Simulation summary

## H/Ru(0001) (1 ML, fcc hollow), C atom (in a molecule with no bond to the surface; bonded to 3 H and O; 7.3 Å above the adsorbate-free surface's top heavy atom) of intact adsorbed Hf(OMe)4, adsorbate coverage of 0.99 per nm²
r2SCAN on r2SCAN+rVV10 geometries results
remark: the hole is probably overscreened in this small cell; a charge-transfer final state, so the main line may lie higher
q_Bader(C) with the core hole (hole charge included): -0.61 e
core-hole-induced increase in the adsorbate's Bader electron count (overestimates CT): 0.64

## Langmuir–Hinshelwood step Zn(C₂H₅)₂* + WO₂Cl₂* → Zn(C₂H₅)₂Cl* + WO₂Cl* on W(110)
harmonic transition-state theory on RPBE//rev-vdW-DF2 results
remark: a bond is so stretched that an adsorbate may be little more than its pieces; the path's real top is probably higher; only an estimate, as no saddle converged
log10 of the reverse rate coefficient in s⁻¹ per surface site at 300 °C, for unit coverages of the reacting species: -2.5

## one substitutional antimony atom on the titanium sublattice 2.8 Å beneath the Si/Ti-terminated (131) facet of TiSi₂ in the C54 structure, shortest axis a, longest axis c, antimony relaxes out of the lattice site
BEEF-vdW on rescaled rev-vdW-DF2 geometries results
remark: the same calculation in rev-vdW-DF2 missed its lab check on pure metals; a host atom moved far off its site
E_subst for Sb replacing Ti, with μ(Sb) = E(SbH₃, gas) − (3/2)E(H₂, gas) and μ(Ti) = E(solid Ti) per atom: 3.37 eV
energy of the impurity at this site relative to the same kind of site 4.6 Å deep (negative means more stable here): 0.00 eV

## polar Pca2₁ phase of Hf₀.₅Zr₀.₅O₂ with 3.12 cat.% Sr and compensating vacancies on 1.56% of O sites, (111) film, +1% biaxial strain, Zr₁₆Hf₁₅SrO₆₃ SQS cell, homogeneous polarization switching with polar and spacer layers interchanged
r2SCAN+rVV10 results
remark: not checked against measurements
polarization switching barrier: 53.6 meV per formula unit
energy of the switched state relative to the initial state, with the dopant sites unchanged: 16.0 meV per formula unit
switched charge density along c divided by two (Ps): 47.4 μC/cm²
out-of-plane component of the spontaneous polarization (Ps): 27.2 μC/cm²

## alpha-Al2O3 (R-3c), interstitial W, charge +2, spin 1, about S6 symmetry, nucleus: O with 4 Al at 1.81 to 1.98 Å, 4.47 Å from the atom with the most spin, mean of 6 alike
HSE06 results
isotropic part of the ¹⁷O hyperfine tensor: -0.34 MHz
electron–nuclear dipolar coupling constant T for ¹⁷O (A∥ = A_iso + 2T): -0.17 MHz
quadrupolar coupling constant χ of oxygen-17: 2.20 MHz
asymmetry parameter η: 0.71
net unpaired spin inside the atomic Voronoi polyhedron: 0.001 electrons
net p-electron spin within the atom's projector augmented-wave sphere: 0.001 electrons

## amorphous In-Ga-Zn-O (In:Ga:Zn = 5:1:6), In atom (bonded to 6 O; to 5 O without the defect; 2.73 Å from the defect) at interstitial H (charge +1; as a hydroxyl; nearest metals Zn at 2.4 Å, Ga at 2.5 Å, In at 2.7 Å, In at 2.7 Å and In at 3.0 Å)
LAK on r2SCAN geometries results
remark: such values missed their lab check, which had only other elements; a learned potential made the glass; includes a lasting rearrangement of the glass
¹¹⁵In C_Q: -102 MHz

## zircon-type HfO₄Si, lanthanum-for-hafnium substitution next to a phosphorus-for-silicon substitution (La_Hf–P_Si), charge-state-specific ground-state geometry
HSE06 results
remark: the supercell may bias an open shell's anisotropy; not checked against measurements
P_min (q = +1, EF at VBM), lowest principal value of the elastic dipole tensor Pij (P > 0 for expansion): 19.7 eV
intermediate principal value of the elastic dipole tensor (positive = expansive) for charge state +1, Fermi level at the VBM: 20.3 eV
highest elastic dipole principal value for the defect with charge +1, Fermi level at the top of the valence band (expansion positive): 23.8 eV

## clean Mo(110) surface, band of the in-plane vibration of H bonded to three Mo (mixed with the up-and-down vibration of H bonded to three Mo; the 3rd highest in wavenumber of 3 such; one mode per cell) at the reacting site after the step SiH2* → SiH* + H* (earlier: SiH4 dissociates at its bond to H, then the fragment gives H to the face), cell area 1.1 nm²
rev-vdW-DF2 results
remark: not checked against measurements; the product may have lower forms
IR intensity per cell with the field normal to the surface: 0.4 km/mol

## amorphous Ga-Zn mixed oxide with a molar Ga-to-Zn ratio of 1:2, O atom (bonded to 1 Ga and 2 Zn; 3.17 Å from the defect) at an O vacancy with one H 3.9 Å away (charge -1; as H on metal; the missing O was bonded to 4 Zn; the metals nearest to the vacant site are Zn at 1.6 Å, Zn at 1.8 Å, Zn at 1.9 Å, Zn at 2.1 Å and Zn at 2.9 Å)
HSE06 on r2SCAN geometries results
remark: such values missed their lab check; a learned potential made the glass; it may ionize in a larger cell; metals trap two of the electrons, and in HSE06 such forms are almost never as stable as charge +1
oxygen-17 quadrupolar coupling C_Q: 3.30 MHz

## the gas-phase ligand exchange B(CH2CH3)(CH3)2 + Zn(C2H5)2 → B(CH2CH3)2(CH3) + Zn(C2H5)(CH3)
CCSD(T)//ωB97X-D3(BJ) results
remark: not checked against measurements
ΔHr(T = 298 K): -10.5 kJ mol⁻¹

## sulfur-vacancy–fluorine complex near the interface of amorphous-HfO₂-capped monolayer MoS₂, distance to interface 1 = 1.5 Å, in 1L-MoS₂
HSE06+D3(BJ) results
remark: one site in one model; a nearby site is lower; a lower state of another sort isn't counted; a broken-symmetry spin state; not checked against measurements
F binding energy at fixed charge state q = -1 (free-atom reference, positive = bound): 3.74 eV

## reorganized form of the bare monoclinic ZrO₂ (001) facet after HF adsorption to a coverage of 11.2 nm⁻², removal of one surface atom as ZrF4(g), 1.07 nm² surface cell
RPBE//r2SCAN+rVV10 results
remark: not checked against measurements; a rebuilt layer, which a real surface needn't reach; an upper bound
ΔE_removal at the most favorable site found, with any ligands drawn from the surface: 1.63 eV

## OZn (P6₃mc, #186), wurtzite, [21̄1̄0] tension at a fixed hydrostatic pressure of 8 GPa, other stress components relaxed, stress and strain relative to the hydrostatic state
r²SCAN results
bond distance r_Zn–O (bond with the largest elongation, ε_tensile = 0%): 1.942 Å
bond distance r_Zn–O (bond with the largest elongation, ε_tensile = 1%): 1.944 Å
bond distance r_Zn–O (bond with the largest elongation, ε_tensile = 2.5%): 1.947 Å
bond distance r_Zn–O (bond with the largest elongation, ε_tensile = 5%): 1.953 Å
bond distance r_Zn–O (bond with the largest elongation, ε_tensile = 7.5%): 1.959 Å
bond distance r_Zn–O (bond with the largest elongation, ε_tensile = 10%): 1.966 Å

## SiTi (Pnma, #62), bismuth-for-silicon substitution (Bi_Si), chemical potentials bounded by the elemental phases or spontaneous vacancy formation, competing compounds not considered
PBEsol on r2SCAN geometries results
remark: not checked against measurements
solution energy of Bi under Ti-rich conditions, relative to bulk Bi: 1.61 eV
solution energy of Bi under Si-rich conditions, relative to bulk Bi: 3.32 eV

## aqueous [Ge(C6H4O2)(H2O)], trigonal pyramidal, singlet, ligand bound by 2 phenolic O; ligand, in any protonation state: catecholate
ωB97M-V/SMD//B3LYP-D4 with no outer waters results
Wiberg bond index between Ge and the ligand's phenolic O: 0.71
Wiberg bond index between germanium and the aqua ligand: 0.32

## the first transition state in the aqueous cleavage of the Nb-O bond of NbO(OH)2-ONbO(OH)2 (a cluster model of Nb2O5) by H3PO4, 3 further explicit waters, etchant at 1 mol/L, a path on which the metal first binds the new group; at this point: Nb-O forms
B3LYP-D4/C-PCM results
unsigned wavenumber of the imaginary mode: 82 cm-1

## amorphous In-Ga-Zn-O (In:Ga:Zn = 10:1:1), O atom (bonded to 3 In at 2.08 to 2.14 Å), pristine, quenched model 6
r²SCAN results
remark: such values missed their lab check; a learned potential made the glass; the sign means little, as η is near 1
oxygen-17 quadrupolar coupling C_Q: -5.19 MHz
electric field gradient asymmetry parameter: 0.96

## diamond cubic Si (Fd-3m), S on Si's site next to interstitial Ni, charge +2, atom: Si with 3 Si at 2.35 to 2.36 Å and 1 S at 2.36 Å, 2.4 Å from the defect
r2SCAN ΔSCF results
remark: such values missed their lab check; one k-point can split like atoms by about 0.3 eV; the frozen core may make Si's shifts 10 to 20% too large
initial-state component of the silicon 2p XPS chemical shift, referenced to the defect-free host: 1.50 eV

## GaN in the flat-layer P6_3/mmc-type hexagonal structure (planarity imposed), with Mg on 16.7% and Ge on 16.7% of cation sites, fully relaxed, single Ga₃₂Mg₈Ge₈N₄₈ SQS
HSE06 on r2SCAN+rVV10 geometries results
remark: this method missed its lab check
theoretical band gap (counting any defect levels): 2.26 eV

## reaction AlH3(N(CH3)3)* → AlH2(N(CH3)3)* + H* on Al-terminated Al3Ti(110) precovered with 3.6 N(CH3)2 per nm², surface cell area 1.4 nm²
RPBE//rev-vdW-DF2 results
remark: an adsorbed state may be short-lived; it may split as it lands; the layer rearranges into a higher form than its reference, and a lower one may exist; the reactant is unbound in this method, so this means little
reaction barrier measured from the adsorbed reactant: 1.01 eV

## amorphous In-Ga mixed oxide with a molar In-to-Ga ratio of 1:1, O atom (neighbours Ga at 1.88 Å (which has 4 O), In at 2.04 Å (4 O), In at 2.18 Å (5 O); 2.31 Å from the defect) at an O vacancy holding one H (charge +1; as H on metal; the missing O was bonded to 3 In and 1 Ga; nearest metals In at 2.0 Å, In at 2.1 Å, Ga at 2.4 Å, In at 2.6 Å and In at 3.8 Å)
r²SCAN results
remark: such values missed their lab check; a learned potential made the glass
oxygen-17 quadrupolar coupling C_Q: 6.40 MHz
electric field gradient asymmetry parameter: 0.09

## defective rutile TiO₂ with 4 Ti substituted by V and 1 additional Ti atom removed in a cell of 16 formula units, lowest-energy configuration in the search, zero-stress geometry, symmetry C2, a ≤ b along the parent rutile axes
LDA results
remark: not checked against measurements
cell parameter a: 4.533 Å
b lattice parameter: 4.533 Å
unit-cell edge length c: 2.901 Å
volume per formula unit: 29.81 Å^3
maximum lattice angle deviation from 90°: 0.3 °

## regular Si-O bond near the interface of the (100) face of orthorhombic Hf₀.₅Zr₀.₅O₂ on amorphous SiO₂, 0.1 Å into the amorphous SiO2 from interface 2, total charge 0, reaction: among the atoms of Si-O + H2, a step that breaks Si-O and H-H and forms Zr-O, Si-H and O-H
HISS results
remark: one path at one site in one model; not checked against measurements
initial-state energy relative to the isolated neutral site and gas-phase H₂: -0.03 eV
energy of the reaction-path end point relative to the neutral site and H₂ at infinite separation: 1.82 eV

## zircon (O₄SiZr), fluorine-for-oxygen substitution next to a zirconium vacancy (F_O–V_Zr), charge 0, spin 1/2, about C1 symmetry, nucleus: O with 1 Si at 1.69 Å and 1 Zr at 2.41 Å, with the most spin
HSE06 results
remark: this charge is never the stable one
oxygen-17 hyperfine interaction tensor eigenvalue closest to zero: 90.2 MHz
intermediate-magnitude principal value of the ¹⁷O hyperfine tensor: 93.6 MHz
oxygen-17 hyperfine interaction tensor eigenvalue farthest from zero: -303 MHz
core spin-polarisation contribution to A_iso(¹⁷O): 111 MHz